Calculated properties

zircon (ZrSiO4), Cl_i, at the energy minimum of the migration path by HSE (remark: a rival form or path lies close; not checked against measurements) → minimum eigenvalue of the elastic dipole tensor P(q = +1), electron chemical potential at the VBM (positive for a defect that expands the host) 7.0 eV, intermediate principal value of the elastic dipole tensor (positive = expansive) for charge state +1, Fermi level at the VBM 19.0 eV, P_max(q = +1, EF = E_VBM), largest eigenvalue of the elastic dipole tensor (positive = expansion) 22.2 eV
wurtzite aluminum nitride [P63mc], (Zr_Al + Ca_Al) complex, ground-state structure at each charge state q by HSE (remark: not checked against measurements) → minimum eigenvalue of the elastic dipole tensor P(q = +1), electron chemical potential at the VBM (positive for a defect that expands the host) 24.4 eV, intermediate principal value of the elastic dipole tensor (positive = expansive) for charge state +1, Fermi level at the VBM 26.1 eV, P_max(q = +1, EF = E_VBM), largest eigenvalue of the elastic dipole tensor (positive = expansion) 29.1 eV
hexagonal germanium dioxide, (V_O + Al_Ge) complex, ground-state structure at each charge state q by HSE (remark: not checked against measurements) → minimum eigenvalue of the elastic dipole tensor P(q = +1), electron chemical potential at the VBM (positive for a defect that expands the host) -11.0 eV, intermediate principal value of the elastic dipole tensor (positive = expansive) for charge state +1, Fermi level at the VBM 0.1 eV, P_max(q = +1, EF = E_VBM), largest eigenvalue of the elastic dipole tensor (positive = expansion) 4.0 eV
zinc-blende boron nitride, (V_B + Mg_B) complex, at the energy minimum of the migration path by r²SCAN (remark: the pair may not be bound; not checked against measurements) → minimum eigenvalue of the elastic dipole tensor P(q = -4), electron chemical potential at the VBM (positive for a defect that expands the host) 35.2 eV, intermediate principal value of the elastic dipole tensor (positive = expansive) for charge state -4, Fermi level at the VBM 36.5 eV, P_max(q = -4, EF = E_VBM), largest eigenvalue of the elastic dipole tensor (positive = expansion) 36.7 eV
zinc-blende gallium arsenide [F-43m], (Zn_Ga + Te_As) complex, ground-state structure at each charge state q by HSE → lowest eigenvalue of the elastic dipole tensor in charge state 0 (positive for lattice expansion) 4.5 eV, intermediate eigenvalue of the elastic dipole tensor in charge state 0 (positive for lattice expansion) 5.4 eV, highest principal component of the elastic dipole tensor, P_max (charge state 0, positive for expansion of the host) 5.4 eV
wurtzite GaN [P63mc], Cd on Ga's site next to Ge on Ga's site, in its lowest form at each charge by r²SCAN (remark: not checked against measurements) → lowest eigenvalue of the elastic dipole tensor in charge state 0 (positive for lattice expansion) 8.3 eV, intermediate eigenvalue of the elastic dipole tensor in charge state 0 (positive for lattice expansion) 8.7 eV, highest principal component of the elastic dipole tensor, P_max (charge state 0, positive for expansion of the host) 9.8 eV
WC-type tantalum nitride, (V_Ta + Pd_Ta) complex, at the energy minimum of the migration path by GGA-PBEsol (remark: a rival form or path lies close; not checked against measurements) → P_min, lowest principal value of the elastic dipole tensor Pij (P > 0 for expansion) -21.5 eV, intermediate principal elastic dipole component (sign convention: positive = expansive) -0.1 eV, highest principal component of the elastic dipole tensor, P_max (positive for expansion of the host) 1.5 eV
CuAu-I ordered InGaAs2 [P-4m2], Te on As's site next to Zn on Ga's site, an ordered alloy, in its lowest form at each charge by r²SCAN (remark: not checked against measurements) → lowest eigenvalue of the elastic dipole tensor in charge state 0 (positive for lattice expansion) 4.3 eV, intermediate eigenvalue of the elastic dipole tensor in charge state 0 (positive for lattice expansion) 4.3 eV, highest principal component of the elastic dipole tensor, P_max (charge state 0, positive for expansion of the host) 5.6 eV
monoclinic hafnium oxide [P21/c], (Nb_Hf + Ba_Hf) complex, ground-state structure at each charge state q by DD-r2SCAN (remark: the supercell may bias an open shell's anisotropy; not checked against measurements) → minimum eigenvalue of the elastic dipole tensor P(q = -2), electron chemical potential at the VBM (positive for a defect that expands the host) 14.6 eV, intermediate principal value of the elastic dipole tensor (positive = expansive) for charge state -2, Fermi level at the VBM 24.9 eV, P_max(q = -2, EF = E_VBM), largest eigenvalue of the elastic dipole tensor (positive = expansion) 35.9 eV
cubic gallium phosphide, Re_Ga, ground-state structure at each charge state q by HSE (remark: not checked against measurements) → minimum eigenvalue of the elastic dipole tensor P(q = -1), electron chemical potential at the VBM (positive for a defect that expands the host) -2.4 eV, intermediate principal value of the elastic dipole tensor (positive = expansive) for charge state -1, Fermi level at the VBM -2.4 eV, P_max(q = -1, EF = E_VBM), largest eigenvalue of the elastic dipole tensor (positive = expansion) 1.2 eV
α-quartz silica, (Ge_Si + C_O) complex, ground-state structure at each charge state q by r²SCAN (remark: the supercell may bias an open shell's anisotropy; not checked against measurements) → minimum eigenvalue of the elastic dipole tensor P(q = -1), electron chemical potential at the VBM (positive for a defect that expands the host) 0.4 eV, intermediate principal value of the elastic dipole tensor (positive = expansive) for charge state -1, Fermi level at the VBM 1.5 eV, P_max(q = -1, EF = E_VBM), largest eigenvalue of the elastic dipole tensor (positive = expansion) 7.3 eV
hexagonal La2O3 [P-3m1], Y on La's site next to interstitial O, in its lowest form at each charge by HSE (remark: not checked against measurements) → minimum eigenvalue of the elastic dipole tensor P(q = +2), electron chemical potential at the VBM (positive for a defect that expands the host) 10.9 eV, intermediate principal value of the elastic dipole tensor (positive = expansive) for charge state +2, Fermi level at the VBM 12.0 eV, P_max(q = +2, EF = E_VBM), largest eigenvalue of the elastic dipole tensor (positive = expansion) 14.1 eV